With HSEsol, we obtain for zircon-type scandium(III) phosphate in I4₁/amd, #141 a computed min. direct gap of 7.12 eV. Calculations on Mg₂GeSe₄ in Pnma, #62 with r2SCAN yield a computed min. direct gap of 1.98 eV. Experiment gives Mg2GeSe4 (Pnma) a band gap of 2.02 eV (orthorhombic, single crystal). With HSE06, we obtain for CsBa₂SnS₄Cl in P2₁/c, #14 a computed min. direct gap of 3.79 eV. With PBE0, we obtain for Tl₄Nb₂S₁₁ in P1̄, #2 (based on the r²SCAN-rVV10 crystal structure) a computed min. direct gap of 2.57 eV.